Simulation summary

r2SCAN gives LaNbO4 (P2/c) (at 300 K) a cubic force at classical thermal amplitudes (% of harmonic) of 14, a percent 4-phonon contribution to τ⁻¹ of heat-carrying phonons of 6 and a percent of lattice heat conduction due to interband phonon tunneling of 7.